Calculated properties

Formula	Case	Functional	Remark	Result
orthorhombic Hf0.5Zr0.5O2 (space group Pbca, antipolar)	coherent with the (011) plane of the polar phase at -1% biaxial strain, in its own most stable orientation, one SQS supercell (Hf16Zr16O64)	HSE06 on r2SCAN+rVV10 geometries	not checked against measurements	calculated band gap E_g 5.7 eV
erbium-doped Hf0.5Zr0.5O2, antipolar orthorhombic phase (Pbca), 6.25% of cation sites doped, 1.56% of oxygen sites vacant as compensation	coherent with the (111) plane of the polar phase at +2% biaxial strain, in its own most stable orientation, one SQS supercell (Hf15Zr15Er2O63)	DFT (LDA)	not checked against measurements; 4f levels left out	calculated band gap E_g (counting any defect levels) 3.6 eV
vacancy-compensated Zn-doped Pca2₁ Hf0.5Zr0.5O2, Zn on 3.12% of cation sites and vacancies on 1.56% of O sites	(001) film with ε_xx = ε_yy = -2% in the film plane, one Zr16Hf15ZnO63 SQS supercell, all polar units switched together via the tetragonal phase	HSE06 on r2SCAN+rVV10 geometries	-	calculated band gap E_g (at the transition state) 5.4 eV
rock-salt SrO with 4 Be for Sr in 16 formula units	one quasi-random cell, stress-free, space group P1	HSE06 on r2SCAN+rVV10 geometries	not checked against measurements	calculated band gap E_g 5.0 eV
perovskite BaZrO3 supercell of 8 formula units with 1 Zr replaced by Zn and another 2 by Nb	lowest-energy arrangement identified, zero stress, space group P4/m	DD-PBE0 on r2SCAN+rVV10 geometries	not checked against measurements; its symmetry isn't settled	calculated band gap E_g 4.0 eV
perovskite SrZrO3:Na,F (1 Na_Sr + 1 F_O per 8 f.u.)	most stable of the arrangements considered, mechanically free, symmetry Pm	DD-PBE0 on r2SCAN+rVV10 geometries	not checked against measurements	calculated band gap E_g 5.8 eV
polar o-HfO2 co-doped on the cation sublattice with La (6.25%) and Ta (6.25%)	coherent with the (001) plane of the polar phase at 0% biaxial strain, in its own most stable orientation, one SQS supercell (Hf28La2Ta2O64)	HSE06 on r2SCAN+rVV10 geometries	not checked against measurements	calculated band gap E_g (counting any defect levels) 5.3 eV
ZrO2:Ce (Pca2₁, Ce on 6.25% of cation sites)	coherent with the (001) plane of the polar phase at +3% biaxial strain, in its own most stable orientation, one SQS supercell (Zr30Ce2O64)	r2SCAN+rVV10	not checked against measurements	calculated band gap E_g (counting any defect levels) 2.3 eV
wurtzite-structure AlN with 16.7% of its cation sites occupied by Fe	σ = 0, single SQS configuration, Al40Fe8N48	HSE06 on r2SCAN+rVV10 geometries	this method missed its lab check; an electronic state is unsure	calculated band gap E_g (counting any defect levels) 2.5 eV
tetragonal HfO2 in P42/nmc with Y at 6.25% and Ce at 3.12% of the cation sites and O vacancies at 1.56% of the O sites for charge neutrality	σ = 0, single SQS configuration, Hf29Y2CeO63	hybrid DFT (HSE06)	not checked against measurements; the tetragonal cell is distorted, and is tetragonal only on average	calculated band gap E_g (counting any defect levels) 4.1 eV
a bilayer of GaSe-type GaInTe2 (Te-Ga-In-Te from the bottom) in AbbA CbbC stacking	sites lettered from the bottom, anions in capitals	optB86b-vdW	not checked against measurements	calculated band gap E_g 0.8 eV
polar o-HfO2 co-doped on the cation sublattice with Ca (3.12%) and Ta (6.25%)	mechanically free, single SQS configuration Hf29Ta2CaO64, uniform polarization flip, spacer layers turn polar and polar layers turn into spacers	HSE06 on r2SCAN+rVV10 geometries	another path to the same state is lower	calculated band gap E_g (at the transition state) 5.8 eV
(Mg, Ti)-codoped w-GaN with Mg on 8.33% and Ti on 8.33% of cation sites	(0001) growth plane, +2% biaxial strain, disorder represented by a single quasi-random Ga40Mg4Ti4N48 supercell	HSE06 on r2SCAN+rVV10 geometries	this method missed its lab check	calculated band gap E_g (counting any defect levels) 3.0 eV
Mg/Sn co-doped zinc-blende GaN (4.17% Mg and 4.17% Sn, as fractions of cation sites)	σ = 0, single SQS configuration, Ga44Mg2Sn2N48	HSE06 on r2SCAN+rVV10 geometries	this method missed its lab check	calculated band gap E_g (counting any defect levels) 2.5 eV
polar o-ZrO2 co-doped on the cation sublattice with Al (6.25%) and Ta (6.25%)	coherent with the (001) plane of the polar phase at 0% biaxial strain, in its own most stable orientation, one SQS supercell (Zr28Al2Ta2O64)	HSE06 on r2SCAN+rVV10 geometries	not checked against measurements	calculated band gap E_g (counting any defect levels) 5.3 eV
(Ca, Mo) co-doped monoclinic ZrO2 (P21/c) with 6.25% Ca and 6.25% Mo on the cation sites	σ = 0, single SQS configuration, Zr28Ca2Mo2O64	r2SCAN+rVV10	not checked against measurements	calculated band gap E_g (counting any defect levels) 2.2 eV